{"compound": "CLu2", "space_group": "P-3m1, No. 164", "method": "LDA", "density of states within about 0.2 eV of the Fermi level [states/eV per atom]": 0.793, "mean Fermi velocity [10⁵ m/s]": 2.361}
{"compound": "Ta2V3W", "space_group": "R-3m", "method": "PBEsol", "remark": "doubtful: the average over energy may be far from the value at the Fermi level itself, and can even change the other way", "density of states within about 0.2 eV of the Fermi level [states/eV per atom]": 0.583}